Computed values

Within AM05, NiCoHf₂Si₂Ge₂ (P1, triclinic) (P1 ordered phase, 50% dissimilar pairs) (remark: doubtful: it includes the strain energy of another functional's geometry) is found to have a formation energy per atom of -0.60 eV atom⁻¹. Within DFT-HSE06, ZnPtY₂ (P4/mmm, tetragonal) (keeping the Y₂NiZn lattice) is found to have a Debye temperature Θ_D from the average sound velocity of 280.6 K. Cu₃BaO₄ (Cmmm, orthorhombic) was studied in PBEsol+SOC, where its density of states N(E) averaged over approximately E_F ± 0.2 eV equals 0.337 states/eV per atom and its maximum absolute site-resolved orbital moment m_orb equals 0.041 μ_B. Within PET-MAD-S 1.6 (machine-learned potential), Al₃In₂P₅ (R3m, rhombohedral) ((0001) in-plane biaxial strain of +2%) is found to have a volume per atom of 23.2 Å³ per atom. Within DFT-r2SCAN, Pb₃S₂Se (P6₃/mmc, hexagonal) is found to have a volume per atom of 33.5 Å³ per atom. γ-AlTi (P4/mmm, tetragonal) (+2.25% axial strain along [110] at fixed cross-section) was studied in MACE-MPA-0 (machine-learned potential), where its lowest optical phonon frequency at Γ (imaginary shown as negative) equals 214.1 cm-1. Hf3Mn2Co2 (C2/m) was studied in SevenNet-0 (machine-learned potential) (remark: without LO-TO splitting), where its top zone-centre optical mode equals 240 cm-1. MgZn6S7 (R3m) was studied in DFT-HSE06, where its computed smallest valence-to-conduction band gap at the same k-point equals 3.447 eV.